Calculated properties

crystal, case, theory, remark, ¹⁷O quadrupole coupling C_Q (eQV_zz/h) [MHz], EFG asymmetry parameter η
amorphous InGaZnO4 (cooled at 270 K/ps), "O atom (bonded to 1 In and 2 Ga; 1.80 Å from the defect) at an O vacancy holding one H (charge -1; as H on metal; the missing O was bonded to 2 In and 1 Ga; nearest metals Ga at 1.6 Å, In at 2.1 Å, In at 2.7 Å, Ga at 3.5 Å and Ga at 3.6 Å)", r2SCAN meta-GGA, "such values missed their lab check; a learned potential made the glass; it may ionize in a larger cell; metals trap two of the electrons, and in HSE06 such forms are almost never as stable as charge +1", -4.55, 0.81